With DFT-r2SCAN, we obtain for HfPdMn (I4mm, tetragonal) a volume of 17 Å³/atom. Calculations on Ag3CoCu6Al2 (Cm, monoclinic) with HSE03 yield a theoretical band gap of 0.0 eV. With TASK, we obtain for GeBi2Te4 (R-3m, rhombohedral) ((10-10) in-plane biaxial strain of +1%) (remark: doubtful) a hole mass (harmonic mean over directions) of 0.231 m_e. Calculations on ScAg5As (P4/mmm, tetragonal) with DFT (LDA) yield a volume of 18 Å³/atom. With DFT-r2SCAN, we obtain for Ca4PbSeI2 (P2/m, monoclinic) an energy of formation of -1.5 eV/atom. Calculations on Ca2N2Br (C2/c, monoclinic) (in the unit cell of Ca2N2I) with DFT-r2SCAN yield a mean distance to the nearest neighbour of 2.066 Å and a mean distance from the Br site to its 6 nearest neighbours of 3.276 Å. With DFT-PBEsol, we obtain for VNi7 (Fm-3m) a bulk modulus of 235 GPa. Calculations on WGa12 (Im-3, cubic) (in the unit cell of WAl12) with DFT-PBEsol yield a mean distance to the nearest neighbour of 2.742 Å and a mean distance from the Ga site to its 11 nearest neighbours of 2.818 Å.